Compound	System	Theory	Remark	Reaction energy (from the free gas and the empty glass, negative if favourable) [eV]
GeS<sub>2</sub> (amorphous)	reaction S-S + H2 → S-H + H-S of one molecule with one S-S bond, at one 2.05 Å bond picked for a low transition state and as typical, with the attacked S bonded to 1 S and 1 Ge, and the leaving S to 1 S and 1 Ge at an angle of 100° to the bond	r2SCAN on r2SCAN+rVV10 geometries	the same calculation in r2SCAN+rVV10 missed its lab check on reaction energies; a learned potential made the glass; includes a lasting rearrangement of the glass	-0.38